DFT results

At the transition-state theory on optB88-vdW//r2SCAN+rVV10 level, the reaction O-H* + MoO2Cl2 → O-MoO2Cl* + HCl at a full inhibitor layer of (dimethylamino)trimethylsilane (bound by SiMe3(NMe2) + H* → SiC3H9* + C2H7N; 3.0 per nm²) on hydroxylated monoclinic ZrO2(-111), with 4.5 bridging OH per nm² (1.33 nm² cell, gas at 10 Pa) (remark: not checked against measurements; from a constrained structure, not a true saddle; the top may be a constrained point on the way into the layer; with estimated vibrations) shows a base-10 logarithm of the unimolecular rate constant from the adsorbed state in s⁻¹ at 400 °C of 2.5.
At the transition-state theory on rev-vdW-DF2//r2SCAN+rVV10 level, the reaction [O]* + Ru(tmm)(CO)3 → [O]Ru(tmm)(CO)2* + CO (Ru(tmm)(CO)3 = tricarbonyl(trimethylenemethane)ruthenium) at a full inhibitor layer of acetic acid (bound by AcOH → C2H3O* + O* + ½ H2; 3.9 per nm²) on bare Mo(110) (1.54 nm² cell, gas at 10 Pa) (remark: not checked against measurements; from a constrained structure, not a true saddle; the top may be a constrained point on the way into the layer; with estimated vibrations) shows a base-10 logarithm of the unimolecular rate constant from the adsorbed state in s⁻¹ at 250 °C of -1.7.
At the transition-state theory on HSE06-D3(BJ)//r2SCAN+rVV10 level, the reaction O-H* + Ru(EtCp)(NC4H4) → O-Ru(NC4H4)* + EtCpH (Ru(EtCp)(NC4H4) = (ethylcyclopentadienyl)(pyrrolyl)ruthenium) on a-SiO2 slab with 4.1 surface OH per nm² (1.45 nm² supercell, gas pressure 10 Pa) (remark: r2SCAN+rVV10 missed its lab check on sticking probabilities; a lower path may exist; one patch of a glass that a learned potential made; the adsorbed and transition states count from slightly different forms of the surface; the reference surface relaxed to a lower form; the slab has a lower form; with estimated vibrations) shows a base-10 logarithm of the unimolecular rate constant from the adsorbed state in s⁻¹ at 250 °C of -7.9.
At the transition-state theory on optB88-vdW//r2SCAN+rVV10 level, the reaction Hacac → acac* + H* (by O-H scission; Hacac = acetylacetone (enol)) on amorphous HfO2 with 6.7 OH per nm² (1.19 nm² cell, gas at 10 Pa) (remark: r2SCAN+rVV10 missed its lab check on sticking probabilities; one patch of a glass that a learned potential made; with estimated vibrations) shows a base-10 logarithm of the unimolecular rate constant from the adsorbed state in s⁻¹ at 250 °C of 10.5.